optB88-vdW gives a sheet of SnO (Pmn21) (3 layers) an electron affinity χ of 3.22 eV. When SnO (P4/nmm) is measured, the electron affinity is 3.8 eV (printed film about 4 nm thick, UPS).
r²SCAN predicts that a sheet of AlN has an electron affinity χ of 2.09 eV.
PBE0@PBE predicts that a sheet of InS (P-6m2) (2 layers) has an electron affinity χ of 4.10 eV.
PBE+D3(BJ) gives the (11-20) surface of In2NP (P3m1) (7.6 Å film) an electron affinity χ of 4.55 eV.
r²SCAN predicts that a sheet of MoSeTe (remark: doubtful) has an electron affinity χ of 3.85 eV.
r²SCAN predicts that the Ga2BAs3 (100) surface (Imm2) (7.6 Å film) has an electron affinity χ of 4.35 eV.
PBE+D3(BJ) predicts that a sheet of In2SeS (Cm) (1 layer) (remark: doubtful) has an electron affinity χ of 4.43 eV.
r²SCAN predicts that the (001) surface of scheelite-type PbWO4 (I41/a) (6.0 Å film) has an electron affinity χ of 3.54 eV.